{"formula": "amorphous In-Ga-Zn oxide (In:Ga:Zn = 3:2:1)", "case": "O atom (neighbours Ga at 1.82 Å (which has 4 O), In at 2.11 Å (5 O), In at 2.12 Å (6 O); 2.75 Å from the defect) at an O vacancy (charge +2; the missing O was bonded to 1 In and 2 Ga; nearest metals In at 2.2 Å, Ga at 2.4 Å, Ga at 3.2 Å, In at 3.7 Å and Ga at 3.8 Å)", "xc": "LAK on r²SCAN geometries", "remark": "such values missed their lab check; a learned potential made the glass; the sign means little, as η is near 1", "quadrupole coupling C_Q of ¹⁷O [MHz]": -3.24, "field-gradient asymmetry η": 0.86}
{"formula": "freestanding (011)-oriented nonpolar Pbcn Hf0.5Zr0.5O2 thin film with a thickness of 8 cation layers", "case": "indexed on a 4.9 × 5.7 × 5.2 Å cell, Hf and Zr in alternate planes, with 3 H2O taken up on each face per 38 Å² cell", "xc": "r²SCAN+rVV10", "remark": "not checked against measurements; sensitive to the arrangement of H", "spacing between cation layers 1 and 2 (counted from the face with the higher vacuum level) [Å]": 1.896, "spacing between cation layers 2 and 3 (counted from the face with the higher vacuum level) [Å]": 1.951, "spacing between cation layers 3 and 4 (counted from the face with the higher vacuum level) [Å]": 1.932, "spacing between cation layers 4 and 5 (counted from the face with the higher vacuum level) [Å]": 1.919, "spacing between cation layers 5 and 6 (counted from the face with the higher vacuum level) [Å]": 1.930, "spacing between cation layers 6 and 7 (counted from the face with the higher vacuum level) [Å]": 1.943}
{"formula": "zinc-blende ZnS", "sg": "F-43m", "case": "Na on Zn's site", "xc": "r²SCAN", "Bader charge of the Na atom (defect charge -1) [e]": 0.82}
{"formula": "surface reaction SiH3CH3_ad → SiH2CH3_ad + H_ad on Si-terminated NbSi2(10-12) in the presence of 16.3 coadsorbed F per nm²", "case": "1.53 nm² cell", "xc": "harmonic transition-state theory on r²SCAN+rVV10//rev-vdW-DF2", "remark": "the same calculation in rev-vdW-DF2 missed its lab check on clean surfaces' barriers; the layer has a lower arrangement that the search missed; the surface itself rearranges; the layer rearranges into a higher form than its reference, and a lower one may exist; may include a further rebuilding of the surface", "log10 of the reaction probability per collision from the gas (300 °C, if the layer doesn't block it)": -15.0}
{"formula": "ZB gallium monoarsenide", "case": "S_As-V_Ga, charge 0, spin 1, about Cs symmetry, nucleus: As with 4 Ga at 2.45 to 2.48 Å, 4.11 Å from the atom with the most spin, mean of 2 alike", "xc": "HSE06", "remark": "the ground state is unsure; the isotropic part lacks core polarization; in a test radical the isotropic part was over 25% off the all-electron value", "isotropic ⁷⁵As hyperfine coupling a [MHz]": 14.0, "axial ⁷⁵As hyperfine coupling b (A∥ = a + 2b) [MHz]": 8.10}
{"formula": "ZnF2(110)", "case": "ligand transfer F* + AlCl3 → Cl* + AlFCl2, which hands Cl to a top Zn atom (originally bonded to 5 F), 1.65 nm² cell", "xc": "r²SCAN+rVV10", "remark": "not checked against measurements", "energy of the most strongly bound state found (relative to the separated reactants) [eV]": -3.46, "reaction energy (from the most strongly bound state found to the separated products) [eV]": 2.98}
{"formula": "sapphire (aluminum(III) oxide)", "case": "Ca_Al-N_O, charge +1, spin 1/2, about C1 symmetry, nucleus: Al with 6 O at 1.83 to 2.01 Å, 2.63 Å from the atom with the most spin", "xc": "HSE06", "remark": "this charge is never the stable one; the isotropic part lacks core polarization", "principal ²⁷Al hyperfine value (smallest in size) [MHz]": 14.3, "principal ²⁷Al hyperfine value (middle in size) [MHz]": 14.6, "principal ²⁷Al hyperfine value (largest in size) [MHz]": 19.6}
{"formula": "rutile TiO2", "sg": "P42/mnm", "case": "Cr on Ti's site, net spin 1 μB at charge +1 and 2 μB at charge 0", "xc": "HSE06", "remark": "depends on the cell's size; such energies were too low in their lab check", "vertical emission energy if radiative (electron capture at charge +1) [eV]": 1.55}
{"formula": "InGaZnO4 (amorphous, low density, 5.24 g/cm³)", "case": "Zn atom (bonded to 4 O; 3.77 Å from the defect) at interstitial H (charge +1; as a hydroxyl; nearest metals Zn at 2.5 Å, In at 2.7 Å, Zn at 3.0 Å, Zn at 3.1 Å and Ga at 3.4 Å)", "xc": "r²SCAN", "remark": "such values missed their lab check; a learned potential made the glass; includes a lasting rearrangement of the glass", "quadrupole coupling C_Q of ⁶⁷Zn [MHz]": -18.0, "field-gradient asymmetry η": 0.61}
{"formula": "In-Ga-Zn oxide (amorphous, 1:1:4 metal atomic ratio)", "case": "H atom (of a hydroxyl; nearest O at 0.986 and 1.82 Å; its O has Ga at 1.87 Å (which has 4 O), Zn at 2.10 Å (4 O), Zn at 2.25 Å (4 O)) at interstitial H (charge -1; as a hydroxyl; nearest metals Ga at 2.4 Å, Ga at 2.6 Å, Ga at 2.6 Å, Zn at 2.7 Å and Zn at 2.8 Å)", "xc": "LAK on r²SCAN geometries", "remark": "such values missed their lab check, which had only other elements; a learned potential made the glass; it may ionize in a larger cell; metals trap two of the electrons, and in HSE06 such forms are almost never as stable as charge +1; includes a lasting rearrangement of the glass", "quadrupole coupling C_Q of ²H [MHz]": 0.225, "field-gradient asymmetry η": 0.08}
{"formula": "In-Ga-Zn oxide (amorphous, 1:3:6 metal atomic ratio)", "case": "Zn atom (with a share of the trapped electrons; neighbours O at 1.97, 2.06 and 2.17 Å; nearest metal Zn at 2.51 Å; 3.75 Å from the defect) at interstitial H (charge -1; as a hydroxyl; nearest metals Zn at 2.3 Å, Zn at 2.3 Å, Zn at 2.6 Å, Zn at 2.7 Å and In at 2.8 Å)", "xc": "r²SCAN", "remark": "not checked against measurements; a learned potential made the glass; metals trap two of the electrons, and in HSE06 such forms are almost never as stable as charge +1; without the cell's charged background, about 0.2 eV higher per unit of positive charge; with the core hole its sign may differ", "initial-state Zn 1s binding-energy shift (relative to its element's mean in the defect-free film) [eV]": 1.07, "initial-state Zn 1s binding-energy shift (relative to the same atom without the defect) [eV]": 0.91}
{"formula": "vacancy-compensated Li-substituted B1-ZnO (dopant cation fraction 4.17%, 2.08% of O sites empty)", "case": "stress-free, one quasi-random Zn46Li2O47 cell", "xc": "HSE06 on r²SCAN+rVV10 geometries", "remark": "the same calculation in r2SCAN+rVV10 missed its lab check", "energy relative to the wurtzite phase [meV per formula unit]": 229.9}
{"formula": "platinum dialuminide (PtAl2)", "sg": "Fm-3m, No. 225", "case": "Cu_Al defect, rich limits set by the pure elements or spontaneous vacancies, ignoring other compounds", "xc": "r²SCAN", "remark": "not checked against measurements", "solution energy (Pt-rich, Cu from bulk Cu) [eV]": 0.00, "solution energy (Al-rich, Cu from bulk Cu) [eV]": 1.45}
{"formula": "P on Si's site near the interface of nitrided SiO2 on the polar faces of 4H-SiC", "case": "3.3 Å into the 4H-SiC from interface 1, the Si face, (0001), of 4H-SiC against nitrided SiO2", "xc": "r²SCAN", "remark": "one site in one model; shallow levels aren't counted", "stable charge with the Fermi level at the VBM of 4H-SiC [e]": 1, "stable charge with the Fermi level at the CBM of 4H-SiC [e]": -1}
{"formula": "a-InGaO (In:Ga = 1:1)", "case": "O atom (neighbours Ga at 1.85 Å (which has 4 O), In at 2.10 Å (5 O), In at 2.18 Å (6 O); 3.98 Å from the defect) at an O vacancy (charge +2; the missing O was bonded to 3 Ga; nearest metals Ga at 2.0 Å, Ga at 2.2 Å, Ga at 2.3 Å, Ga at 3.2 Å and In at 3.5 Å)", "xc": "r²SCAN", "remark": "not checked against measurements; a learned potential made the glass; without the cell's charged background, about 0.2 eV higher per unit of positive charge; with the core hole its sign may differ", "initial-state O 1s binding-energy shift (relative to its element's mean in the defect-free film) [eV]": -0.06, "initial-state O 1s binding-energy shift (relative to the same atom without the defect) [eV]": 0.38}
{"formula": "the intermediate in the aqueous oxidation of the Si-C bond of Si(OH)2F-CH2SiH3 (a cluster model of SiC or SiCO) by H2SO5", "case": "3 further explicit waters, etchant at 1 mol/L, its parts already together, multistep oxidation; at this point: adduct", "xc": "ωB97M-V/SMD//B3LYP-D4", "Si-C Wiberg bond order (bond to the leaving group)": 0.74, "intrinsic atomic orbital charge on the central Si [e]": 1.83, "intrinsic atomic orbital charge on the leaving C [e]": -1.12}
{"formula": "MgZnO2 (Pmc21) with W on 3.12% of the Mg sites (6.6×10²⁰ cm⁻³)", "case": "ordered alloy, periodic array of neutral dopants, at the undoped r2SCAN lattice, site symmetry m, no spin-orbit coupling", "xc": "LAK on r²SCAN geometries", "remark": "not checked against measurements; another form is close in energy, and other methods may prefer it", "mean energy of the minority-spin W d level in the conduction band (above the valence band edge) [eV]": 5.16, "bottom of the minority-spin W d level in the conduction band (above the valence band edge) [eV]": 4.94, "top of the minority-spin W d level in the conduction band (above the valence band edge) [eV]": 5.56, "filling of the minority-spin W d level in the conduction band [%]": 0.0, "share on W of the minority-spin W d level in the conduction band [%]": 58}
{"formula": "CH3OH* → CH2OH* + H* on Cp-precovered Ru(0001) (1.9 Cp/nm²)", "case": "1.59 nm² cell", "xc": "harmonic transition-state theory on rev-vdW-DF2", "remark": "this method missed its lab check on clean surfaces' barriers; any barrier to entering the layer is left out", "log10 of the reaction probability per collision from the gas (300 °C, if the layer doesn't block it)": -4.1}
{"formula": "decomposition of surface-bound HCOOH to surface-bound COOH and hydrogen adatom on Co(0001)", "xc": "harmonic transition-state theory on r²SCAN+rVV10//rev-vdW-DF2", "remark": "the same calculation in rev-vdW-DF2 missed its lab check on barriers; the barrier may be far too high, as the path may not begin at the reactant's lowest pose; the saddle is mainly another motion than the bond's breaking", "log10 of the forward rate constant in s⁻¹ (200 °C)": 9.5, "log10 of the forward rate constant in s⁻¹ (300 °C)": 9.9, "log10 of the forward rate constant in s⁻¹ (400 °C)": 10.2, "log10 of the backward rate constant in s⁻¹ (300 °C, per site at unit coverages)": 5.0, "log10 of the reaction probability per collision from the gas (300 °C)": -0.2}
{"formula": "In-Ga-Zn oxide (amorphous, 1:3:2 metal atomic ratio)", "case": "O atom (neighbours Ga at 1.85 Å (which has 4 O), Zn at 1.99 Å (4 O), In at 2.10 Å (5 O); 2.66 Å from the defect) at an O vacancy (charge 0; the missing O was bonded to 1 In, 1 Ga and 2 Zn; nearest metals Ga at 1.5 Å, Zn at 1.5 Å, Zn at 2.3 Å, In at 2.7 Å and Ga at 3.4 Å), 1 eV broadening, energy scale calibrated to ZnO's measured peak", "xc": "r²SCAN with half a core hole", "remark": "such values missed their lab check; a learned potential made the glass", "onset of the O K-edge absorption (where the cross-section reaches 0.25 Mb) [eV]": 531.98, "centroid of the O K-edge absorption (over 528 to 548 eV) [eV]": 538.81, "peak energy of the O K-edge absorption (1st of 3 peaks) [eV]": 534.2, "peak energy of the O K-edge absorption (2nd of 3 peaks) [eV]": 536.7, "peak energy of the O K-edge absorption (3rd of 3 peaks) [eV]": 538.4}
{"formula": "single Hf-for-Ru substitution 2.1 Å under the mixed Al–Ru termination of RuAl(110)", "xc": "rev-vdW-DF2", "remark": "this method missed its lab check on pure metals", "substitution energy (Hf taken from solid Hf, Ru returned to solid Ru) [eV]": -0.80, "segregation energy (from the like site 4.2 Å deep, negative if this site is favored) [eV]": -1.00}
{"formula": "a-GaZnO (Ga:Zn = 1:2)", "case": "O atom (bonded to 1 Ga and 3 Zn; 2.96 Å from the defect) at an O vacancy (charge +2; the missing O was bonded to 1 Ga and 2 Zn; nearest metals Zn at 2.3 Å, Zn at 2.6 Å, Ga at 2.9 Å, Zn at 3.1 Å and Zn at 3.1 Å)", "xc": "r²SCAN", "remark": "not checked against measurements; a learned potential made the glass; without the cell's charged background, about 0.2 eV higher per unit of positive charge; with the core hole its sign may differ", "initial-state O 1s binding-energy shift (relative to its element's mean in the defect-free film) [eV]": 0.30, "initial-state O 1s binding-energy shift (relative to the same atom without the defect) [eV]": 0.03}
{"formula": "SiO2 on the (110) surface of Si0.75Ge0.25 constrained in plane to the silicon lattice", "case": "Si atom (bonded to 1 F at 1.62 Å and 3 Si at 2.34 to 2.37 Å; bonded to the added F; 1.0 Å into the Si0.75Ge0.25 from the interface) at a Si dangling bond (backed by three Si, a centre of the Pb family) with added F (charge 0; 0.3 Å into the Si0.75Ge0.25 from the interface) in a stack", "xc": "r²SCAN ΔSCF on HSE06 geometries", "remark": "atoms' shifts narrowly missed their lab check; one small model of the interface; the frozen core made Si's shifts 12% too large in test molecules", "core-level Si 2p binding-energy shift (relative to the mean line inside the Si0.75Ge0.25 without the defect) [eV]": 0.98}
{"formula": "GaAl3P4", "sg": "P-43m", "case": "interstitial C, an ordered alloy", "xc": "r²SCAN with HSE06 band edges", "remark": "a lower state may be missing", "transition level above valence band (+1/0) [eV]": 0.83, "transition level below conduction band (+1/0) [eV]": 1.48}